{"formula": "Ga2AlN2P", "sg": "P3m1, no. 156", "case": "under 20 GPa", "xc": "M06-SX", "calculated electronic band gap [eV]": 0.00}
{"formula": "Pb2La2ZnW2O12", "sg": "R-3", "xc": "DFT (r2SCAN)", "remark": "doubtful: it includes the strain energy of another functional's geometry", "formation energy per atom [eV atom⁻¹]": -2.53}
{"formula": "Ti2FeCo2", "sg": "Immm, no. 71", "case": "+2% [001] uniaxial strain", "xc": "SevenNet-l3i5 (machine-learned potential)", "strain-induced change in total energy [meV/atom]": 2.663, "uniaxial stress (tension positive) [GPa]": 3.144}
{"formula": "SrC4O4", "sg": "I41/amd, no. 141", "xc": "MACE-MPA-0 (machine-learned potential)", "formation energy per atom [eV atom⁻¹]": -1.33}